DFT results

[r2SCAN meta-GGA] bcc Mo Σ5 (310)[001] symmetrical tilt grain boundary with Cr impurity, areal solute density 1/0.78 nm⁻² (remark: only its sign was checked against measurements): solute-induced change in the work of separation per solute atom in the Rice-Wang model, lowest-energy site on either fracture surface (negative = embrittling) = -0.65 eV, segregation-induced change in ideal work of fracture per unit area, solute at its most stable site on either fracture surface = -0.13 J m⁻²